Calculated properties

## an isolated pair of neutral Y atoms, lowest electronic state found, the interaction energy over the bare nuclei's repulsion
scalar-relativistic r²SCAN results
remark: not checked against measurements
screening function φ(0.7 Å): 0.0241
screening function φ(0.8 Å): 0.0175
screening function φ(0.9 Å): 0.0128
screening function φ(1 Å): 0.00933
screening function φ(1.1 Å): 0.00683
screening function φ(1.2 Å): 0.00495

## an isolated pair of neutral C and Ir atoms, lowest electronic state found, the interaction energy over the bare nuclei's repulsion
scalar-relativistic r²SCAN results
remark: not checked against measurements; lacks spin-orbit coupling, which matters here
screening function φ(0.8 Å): 0.0148
screening function φ(0.9 Å): 0.00907
screening function φ(1 Å): 0.00527
screening function φ(1.1 Å): 0.00271
screening function φ(1.2 Å): 0.000971
screening function φ(1.3 Å): -0.000203